Formula  Space group  Case  Method  Remark  Result
theta-Al2O3  C2/m  N on O's site next to a vacancy of Al, charge +3, spin 1/2, on the Al site with 4 O at a mean 1.77 Å and the O site with 3 Al at a mean 1.83 Å, about Cs symmetry, nucleus: O with 1 N at 1.34 Å and 3 Al at 2.15 to 2.17 Å, 1.34 Å from the atom with the most spin  PBEsol on HSE06 geometries  -  isotropic ¹⁷O hyperfine coupling a -27.3 MHz; axial ¹⁷O hyperfine coupling b (A∥ = a + 2b) -25.0 MHz; quadrupole coupling eQVzz/h of ¹⁷O -13.8 MHz; net spin on the atom (in its Voronoi cell) 0.133 electrons
monoclinic zirconium(IV) oxide  P21/c  La–Ti defect pair (La_Zr–Ti_Zr), charge 0, spin 1/2, about C1 symmetry, nucleus: O with 3 Zr at 2.05 to 2.18 Å, 2.71 Å from the atom with the most spin  r2SCAN on HSE06 geometries  a lower, rearranged state exists; in a test radical the isotropic part was over 25% off the all-electron value  isotropic ¹⁷O hyperfine coupling a -4.39 MHz; axial ¹⁷O hyperfine coupling b (A∥ = a + 2b) -4.49 MHz
hafnium(IV) oxide (HfO2)  Pca21  Lu at the Hf position (Lu_Hf), charge 0, spin 1/2, about C1 symmetry, nucleus: O with 3 Hf at 2.05 to 2.15 Å, 2.72 Å from the atom with the most spin  DD-PBE0 on HSE06 geometries  a lower, rearranged state exists; the defect's images may have set the spin's place; the electron may be partly the host's own  isotropic ¹⁷O hyperfine coupling a -4.59 MHz; axial ¹⁷O hyperfine coupling b (A∥ = a + 2b) -6.17 MHz; quadrupole coupling eQVzz/h of ¹⁷O 1.08 MHz; net spin on the atom (in its Voronoi cell) 0.035 electrons
quartz (silicon(IV) oxide)  P3221  Ge–Cu defect pair (Ge_Si–Cu_i), charge +2, spin 1/2, about C1 symmetry, nucleus: O with 1 Si at 1.68 Å, 1 Ge at 1.81 Å and 1 Cu at 1.88 Å, 1.88 Å from the atom with the most spin  DD-PBE0 on HSE06 geometries  -  isotropic ¹⁷O hyperfine coupling a -31.8 MHz; axial ¹⁷O hyperfine coupling b (A∥ = a + 2b) -8.55 MHz; quadrupole coupling eQVzz/h of ¹⁷O 5.65 MHz; net spin on the atom (in its Voronoi cell) 0.041 electrons
rutile germanium(IV) oxide  P42/mnm  Os at the Ge position (Os_Ge), charge +1, spin 3/2, about D2h symmetry, nucleus: O with 2 Ge at 1.90 to 1.95 Å and 1 Os at 1.93 Å, 1.93 Å from the atom with the most spin, mean of 4 alike  PBEsol on HSE06 geometries  the ground state is unsure; not a gapped ground state in this method  isotropic ¹⁷O hyperfine coupling a -1.77 MHz; axial ¹⁷O hyperfine coupling b (A∥ = a + 2b) -5.83 MHz; quadrupole coupling eQVzz/h of ¹⁷O 6.23 MHz; net spin on the atom (in its Voronoi cell) 0.165 electrons
bixbyite diindium trioxide  -  Ge–Mg defect pair (Ge_In–Mg_In), charge +1, spin 1/2, on the In site with 6 O at a mean 2.18 Å and the In site with 6 O at a mean 2.19 Å, about C1 symmetry, nucleus: O with 1 Mg at 2.12 Å and 2 In at 2.29 to 2.32 Å, with the most spin  r2SCAN on HSE06 geometries  a lower, rearranged state exists; in a test radical the isotropic part was over 25% off the all-electron value  isotropic ¹⁷O hyperfine coupling a -86.7 MHz; axial ¹⁷O hyperfine coupling b (A∥ = a + 2b) -101 MHz
beta-gallium sesquioxide  -  Fe–H defect pair (Fe_Ga–H_i), charge 0, spin 2, on the Ga site with 6 O at a mean 2.00 Å, about C1 symmetry, nucleus: O with 1 H at 0.99 Å, 2 Ga at 1.90 to 2.07 Å and 1 Fe at 2.30 Å, 2.3 Å from the atom with the most spin  DD-PBE0 on HSE06 geometries  -  isotropic ¹⁷O hyperfine coupling a -10.2 MHz; axial ¹⁷O hyperfine coupling b (A∥ = a + 2b) -1.43 MHz; quadrupole coupling eQVzz/h of ¹⁷O 5.50 MHz; net spin on the atom (in its Voronoi cell) 0.024 electrons
hafnium zirconate (HfZrO4)  Pc  Al–Ga defect pair (Al_Hf–Ga_Hf), polar orthorhombic phase, Hf and Zr in alternate (001) planes, charge -1, spin 1/2, about C1 symmetry, nucleus: O with 1 Al at 2.04 Å, 1 Hf at 2.05 Å, 1 Zr at 2.18 Å and 1 O at 2.23 Å, 2.23 Å from the atom with the most spin  DD-PBE0 on HSE06 geometries  this charge is never the stable one  isotropic ¹⁷O hyperfine coupling a -63.4 MHz; axial ¹⁷O hyperfine coupling b (A∥ = a + 2b) -41.9 MHz; quadrupole coupling eQVzz/h of ¹⁷O -2.98 MHz; net spin on the atom (in its Voronoi cell) 0.253 electrons
indium gallium zinc oxide (InGaZnO4)  P2/m  W at the Ga position (W_Ga), Ga and Zn ordered in rows, charge +1, spin 1, about Cs symmetry, nucleus: O with 1 W at 2.03 Å and 3 In at 2.21 to 2.26 Å, 2.03 Å from the atom with the most spin  r2SCAN on HSE06 geometries  in a test radical the isotropic part was over 25% off the all-electron value  isotropic ¹⁷O hyperfine coupling a -6.03 MHz; axial ¹⁷O hyperfine coupling b (A∥ = a + 2b) 2.58 MHz
bixbyite yttrium sesquioxide  -  Ni at the Y position (Ni_Y), charge -2, spin 1/2, on the Y site with 6 O at a mean 2.28 Å, about C1 symmetry, nucleus: O with 1 Ni at 2.01 Å and 3 Y at 2.22 to 2.31 Å, 2.01 Å from the atom with the most spin  r2SCAN on HSE06 geometries  in a test radical the isotropic part was over 25% off the all-electron value  isotropic ¹⁷O hyperfine coupling a -8.67 MHz; axial ¹⁷O hyperfine coupling b (A∥ = a + 2b) -3.55 MHz
periclase (magnesium monoxide)  -  F–Ti defect pair (F_O–Ti_Mg), charge +1, spin 1, about C4v symmetry, nucleus: O with 6 Mg at 2.09 to 2.10 Å, 4.69 Å from the atom with the most spin, mean of 4 alike  r2SCAN on HSE06 geometries  in a test radical the isotropic part was over 25% off the all-electron value  isotropic ¹⁷O hyperfine coupling a -0.52 MHz; axial ¹⁷O hyperfine coupling b (A∥ = a + 2b) -0.14 MHz